Simulation summary

Compound  Symmetry  Case  Theory  Density of states within about 0.2 eV of the Fermi level [states/eV per atom]
N₂NbZr  Pmmn  -  LDA (VWN)  0.418
CuGeP₂  I4̄2d  +2% biaxial strain in the (001) plane, other dimensions held  r2SCAN+rVV10  0.508